crystal; system; theory; remark; ¹⁷O QCC (C_Q) [MHz]
amorphous In-Zn oxide (In:Zn = 5:1); O atom (bonded to 3 In and 1 Zn at 1.99 to 2.37 Å) (the higher in coupling of 2 such), defect-free, quenched sample 6; r²SCAN with semicore states; "such values missed their lab check; a learned potential made the glass; the sign means little, as η is near 1"; 3.26
amorphous In-Ga-O with In:Ga = 2:1; "O atom (bonded to 2 In and 1 Ga; 3.82 Å from the defect) at interstitial H (charge -1; as a hydroxyl; nearest metals Ga at 2.5 Å, In at 2.5 Å, In at 2.9 Å, In at 2.9 Å and Ga at 2.9 Å)"; HSE06 on r²SCAN geometries; "such values missed their lab check; a learned potential made the glass; metals trap two of the electrons, and in HSE06 such forms are almost never as stable as charge +1; includes a lasting rearrangement of the glass"; 5.30